Q: What does r2SCAN on HSE06 geometries give for the complex formed by La replacing Hf and a missing O atom in HfO2 (Pca2_1, #29) (charge 0, spin 1/2, on the O site with 3 Hf at a mean 2.10 Å, about C1 symmetry, nucleus: O with 3 Hf at 2.03 to 2.24 Å, 4.01 Å from the atom with the most spin) (remark: the electron may be partly the host's own; in a test radical the isotropic part was over 25% off the all-electron value)?
A: The ¹⁷O Fermi contact term is -8.62 MHz and the ¹⁷O anisotropic HFCC A_aniso (A∥ = A_iso + 2A_aniso) is -2.23 MHz.